First-principles data

r2SCAN+rVV10 run on Ag3BrCl3 (P2_1/m) finished: average volume per atom = 23 Å³/atom
r²SCAN run on Tl3Y2CrS6 (C2/m) finished: average volume per atom = 24 Å³/atom
r²SCAN run on Pd8Au2Te (C2/m) finished: average volume per atom = 16 Å³/atom
r²SCAN run on SrCuNb2O6F (I-4m2) finished: average volume per atom = 13 Å³/atom